Computed values

Ni$_{5}$AgIn$_{9}$ (P31m) was studied in MACE-MPA-0 (machine-learned potential), where its Voigt–Reuss–Hill shear modulus equals 37.40 GPa, its Young's modulus (Voigt–Reuss–Hill average) equals 97.60 GPa, its elastic constant C$_{11}$ equals 125.6 GPa, its elastic constant C$_{12}$ equals 62.90 GPa, its elastic constant C$_{13}$ equals 51.78 GPa and its elastic constant C$_{33}$ equals 169.1 GPa.
Within SevenNet-0 (machine-learned potential), Zn$_{2}$SnGeAs$_{4}$ (I$\bar{4}$) is found to have a Voigt–Reuss–Hill shear modulus of 14.95 GPa, a Young's modulus (Voigt–Reuss–Hill average) of 40.92 GPa, an elastic constant C$_{11}$ of 65.90 GPa, an elastic constant C$_{12}$ of 44.96 GPa, an elastic constant C$_{13}$ of 44.92 GPa and an elastic constant C$_{33}$ of 66.70 GPa.
Zr$_{4}$Au$_{4}$Al$_{3}$Ga (P$\bar{4}$3m) was studied in hybrid DFT (HSE06), where its Voigt–Reuss–Hill shear modulus equals 61.63 GPa, its Young's modulus (Voigt–Reuss–Hill average) equals 159.4 GPa, its alloy formation enthalpy from the F$\bar{4}$3m parent compounds ZrAuGa and ZrAuAl equals -0.233 meV atom⁻¹, its polycrystalline Poisson's ratio ν (Hill average) equals 0.293, its longitudinal wave velocity of the polycrystalline aggregate equals 4.904 km s⁻¹ and its v$_{t}$ (polycrystal) equals 2.652 km s⁻¹.
Within SevenNet-l3i5 (machine-learned potential), Ni3Au2CuSn6 (P-31m) is found to have a Voigt–Reuss–Hill shear modulus of 22.87 GPa, a Young's modulus (Voigt–Reuss–Hill average) of 63.23 GPa, an elastic constant C$_{11}$ of 113.5 GPa, an elastic constant C$_{12}$ of 82.81 GPa, an elastic constant C$_{13}$ of 68.55 GPa and an elastic constant C$_{33}$ of 142.8 GPa.